{"formula": "rock-salt CaTe", "sg": "Fm-3m", "case": "(001) surface, 12.6 Å film", "xc": "WC", "ionization potential (IP) [eV]": 4.6}